Calculated properties

Formula & Space group & Case & Functional & Remark & Result & experiment \\
\hline
CaSn3S4 & Pm & - & DD-RSH-CAM with spin-orbit coupling & - & computed bandgap difference (lowest direct − fundamental, DD-RSH-CAM) 0.19 eV & - \\
ordered Mg0.5Cd0.5GeAs2(114) surface & I-4 & - & r2SCAN+rVV10 & - & surface energy γ 0.86 J m⁻² & - \\
Zn2TeS & Pna21 & - & r2SCAN+rVV10 & - & computed energy band gap 2.25 eV & ZnS0.5Te0.5 (alloy): band gap = 2.36 eV \\
BaCaV2O7 & Pnma & - & r2SCAN+U & - & formation energy of a surface O vacancy 4.23 eV & - \\
Bi3In3S8 & R-3m & - & r2SCAN+rVV10 & - & shear modulus of elasticity 10 GPa; elastic modulus 29 GPa & - \\
Hg2TeS & Pna21 & - & r2SCAN+rVV10 & - & total magnetic moment per atom 0.00 Bohr magnetons per atom & - \\
ZrTaN & P4/nmm & - & r2SCAN & - & formation energy from the elements -1.29 eV/atom & - \\
BeTe(110) surface & F-43m & slab: large & the study of adsorption in HSE06 (starting from r2SCAN+rVV10's structures) & - & ΔE_ads(CO) at the HSE06 level -0.71 eV & - \\
MoCl3 & P-31c & - & r2SCAN+U+rVV10 & - & total magnetic moment per atom 0.00 Bohr magnetons per atom & - \\
Bi5Nb3O15 & Pnc2 & - & r2SCAN+rVV10 & - & total magnetic moment per atom 0.00 Bohr magnetons per atom & - \\
BaZnO2 & P3121 & - & DD-r2SCANH with spin-orbit coupling & - & computed energy band gap 4.99 eV & - \\
CsBaI3(131) surface & Cmcm & - & r2SCAN+rVV10 & - & surface energy γ 0.25 J m⁻² & - \\
Heusler Co2MnGa & Fm-3m & - & r2SCAN & - & formation energy of the most stable exchange antisite pair -0.15 eV & - \\
Cs16Ag7Nd8NiBr48 & I4/mmm & - & HSEsol & 4f levels left out & computed energy band gap 2.77 eV & - \\
LiTa11Si24 & C2 & - & PBEsol & - & B_0 185 GPa & - \\
CaScSb & P4/nmm & - & r2SCAN+rVV10 & - & formation energy from the elements -0.97 eV/atom & - \\
NbW8(5-1-43) surface & R-3 & - & r2SCAN & - & work function φ 4.21 eV & - \\
InCr4S8 & F-43m & - & HSE06 & - & computed energy band gap 0.00 eV & - \\
Ti6Ni16Ge7 & Fm-3m & - & r2SCAN & - & shear modulus of elasticity 92 GPa; elastic modulus 238 GPa & - \\
YNiCu & Pmma & (012) surface, no spin & r2SCAN & - & surface energy γ 1.31 J m⁻² & - \\
PdIn3(170) surface & Cmcm & - & r2SCAN & - & surface energy γ 0.65 J m⁻² & - \\
BaB2Se6 & Cmce & - & r2SCAN & - & total magnetic moment per atom 0.00 Bohr magnetons per atom & - \\
ScInS3 & I4_1md & - & r2SCAN & - & volumetric mass density 3.63 g/cm^3; decomposition energy (negative if stable) 21 meV atom⁻¹; atomization energy per atom 4.52 eV/atom & - \\
LaPd5Ge3 & Cmcm & - & r2SCAN & - & formation energy from the elements -0.68 eV/atom & - \\
rock-salt YSb & - & - & r2SCAN & - & volumetric mass density 5.84 g/cm^3; decomposition energy (negative if stable) -309 meV atom⁻¹; atomization energy per atom 4.73 eV/atom; density of states at the Fermi energy 0.11 per eV per atom & density = 5.97 g/cm³ (cubic), cohesive energy = 911 kJ/mol (heats of formation) \\
AgCuInGaTe4 & I-4 & neutral Ag vacancy & r2SCAN+rVV10 & - & ΔM_tot per vacancy 0.00 μB & - \\
La3ZrPd12 & P4/mmm & - & r2SCAN & - & formation energy from the elements -0.82 eV/atom & - \\
Ti2AgSi2 & C2/m & - & r2SCAN & - & total magnetic moment per atom 0.00 Bohr magnetons per atom & - \\
CaTm2S4 & Pnma & - & r2SCAN & - & volume 22.9 Å³/atom & - \\
Ti4SiN3(10-11) surface & P6_3/mmc & - & r2SCAN & - & surface energy γ 1.93 J m⁻² & - \\
V2BN & Cmcm & - & r2SCAN & - & B_0 268 GPa & - \\
A-type Nd2O3 & - & - & r2SCAN & - & formation energy from the elements -3.61 eV/atom & formation enthalpy = -442 kcal/mol (298 K) \\